{"formula": "sapphire (alumina)", "case": "substitutional Ni impurity at the Al site, charge +1, atom: Ni with 6 O at 1.88 to 1.90 Å, part of the defect", "xc": "r2SCAN ΔSCF", "remark": "such values missed their lab check, which had only other elements; less sure, as charge may have moved towards the hole", "Ni 2p XPS chemical shift vs. interstitial Ni (q = 0) [eV]": 7.74, "final-state component of the Ni 2p CLS (vs. Ni_i with q = 0) [eV]": -1.55}